- amorphous InGaZnO<sub>4</sub>, O atom (neighbours Zn at 2.06 Å (which has 4 O), In at 2.11 Å (5 O), In at 2.15 Å (5 O), In at 2.24 Å (6 O); 2.32 Å from the defect) at an O vacancy (charge +2; the missing O was bonded to 2 In, 1 Ga and 1 Zn; nearest metals In at 2.3 Å, In at 2.3 Å, Zn at 2.5 Å, Ga at 2.9 Å and Ga at 3.2 Å): r²SCAN (remark: such values missed their lab check; a learned potential made the glass; the sign means little, as η is near 1) C_Q(¹⁷O) -2.03 MHz, electric field gradient asymmetry parameter 0.83